formula, symmetry, system, functional, remark, formation energy [eV per atom]
Cu2In2SSe3, "P1, triclinic", -, r2SCAN meta-GGA, -, -0.6
Ga2N3P3Sb4, "P3m1, trigonal", -, r2SCAN+SOC, -, 0.3
In3GaP2Sb2, Pm, -, DFT (PBEsol), -, -0.1
ZrPdCuIn, F-43m, -, r2SCAN meta-GGA, -, -0.5
GaInLi2Se2Te2, "Aem2, orthorhombic", -, r2SCAN meta-GGA, -, -0.9
As2V3, "P4/m, tetragonal", -, r2SCAN meta-GGA, doubtful, -0.6
Ag3Fe4Pt2, "Imm2, orthorhombic", -, DFT (PBEsol), -, 0.1
Bi3Cu2In, "Amm2, orthorhombic", -, r2SCAN meta-GGA, -, 0.2
FeAu, P4/mmm, -, RPA@PBEsol, doubtful: it includes the strain energy of another functional's geometry, 0.0
ordered Hf0.125Zr0.875, "Immm, orthorhombic", -, OFR2, doubtful: it includes the strain energy of another functional's geometry, 0.0
AgAs2Cs5, "R-3m, rhombohedral", -, DFT (PBEsol), -, -0.3
BaFeO6SrY, "F-43m, cubic", -, HSE06 hybrid DFT, doubtful: it includes the strain energy of another functional's geometry, -2.5
AlGaMo4W2, "P-1, triclinic", P-1 order, SevenNet-0 (machine-learned potential), -, -0.2
HfP2Sb2Zr3, "P3m1, trigonal", -, DFT (PBEsol), -, -1.2
Pb3S2Te, "P-3m1, trigonal", P3m1 order with 33% unlike pairs, r2SCAN meta-GGA, -, -0.6
Au2MgS2SeSiTe, "Cc, monoclinic", -, DFT (PBEsol), -, -0.3
Hf2RuAl3, P63/mmc, -, MACE-MPA-0 (machine-learned potential), -, -0.6
Zn3SeTe2, C2/c, -, r2SCAN meta-GGA, -, -0.3
AsS2, "Pa-3, cubic", -, PET-OMat-S (machine-learned potential), doubtful: it includes the strain energy of another functional's geometry, 0.3
Pt3Rh, "Pmmn, orthorhombic", -, MS-B86bl, doubtful: it includes the strain energy of another functional's geometry, 0.1
InNi4, "Imma, orthorhombic", -, DFT (PBEsol), -, 0.0
Al6NiPt5, "Cmmm, orthorhombic", -, DFT (PBEsol), -, -0.9
PbS2Sn, "P4/mmm, tetragonal", -, PET-MAD-S 1.6 (machine-learned potential), -, -0.6
HfPtSnTe6, "P3m1, trigonal", -, vdW-DF3-opt2, -, -0.4
Co5NbNiTa, "P4/mmm, tetragonal", -, r2SCAN-L, doubtful: it includes the strain energy of another functional's geometry, -0.2
InNa4S8ScY2, "C2/m, monoclinic", -, DFT-LDA, doubtful: it includes the strain energy of another functional's geometry, -1.7
Au4Mg4Pt, "I4/mmm, tetragonal", -, vdW-DF3-opt2, doubtful: it includes the strain energy of another functional's geometry, -0.5
AlAs3B5N3, "Amm2, orthorhombic", -, HSE06 hybrid DFT, doubtful: it includes the strain energy of another functional's geometry, 0.1
C6H3I2NTe3, P-1, -, HSE06+D3(BJ), doubtful: it includes the strain energy of another functional's geometry, 0.3
Au2Pd2SnBi, Cmcm, -, DFT (PBEsol), -, -0.2
CeCoNiP2, P4/nmm, -, DFT (PBEsol), -, -1.1
In2PAs, P-3m1, -, DFT (PBEsol), -, 0.0